Computed values

HSE06 gives Sc3SnO (space group Pm-3m, cubic) a density of states within about 0.4 eV of the Fermi energy of 0.790 states/eV per atom.

r²SCAN gives RuNi2Ge3 (space group P4/mmm) a calculated energy band gap of 0.00 eV.

PBEsol predicts that ordered Na0.75Li1.25S (space group Pm, monoclinic) (remark: doubtful: the cell and its end members may not have kept one structure) has a formation energy referenced to the Pnma phases of Li2S and Na2S of 34.80 meV atom⁻¹.

r²SCAN predicts that HfNbCu (space group P4/nmm) has a K_0 of 145 GPa.

evGW0@PBEsol predicts that ordered Sr0.75Ca0.25Br2 (space group I4/mmm, tetragonal) (ε = +3% along [001], all other strain components zero) has a calculated energy band gap of 5.87 eV.

PBE0-1/3 gives GaAlSSe2 (space group Cc, monoclinic) ((001) plane strained biaxially by -4.5%) a calculated E_g (direct) of 4.512 eV, a strain energy of 29.63 meV atom⁻¹ and an average in-plane stress (σ_xx + σ_yy)/2 (tensile > 0) of -4.989 GPa.

r²SCAN predicts that γ′-tetracobalt nitride ((001) plane strained biaxially by +1.6%) (remark: without LO-TO splitting) has a maximum zone-center phonon frequency (no LO-TO splitting) of 717 cm^-1.

DD-RSH-CAM+SOC gives YGaO3 (space group R32, rhombohedral) a calculated energy band gap of 6.35 eV.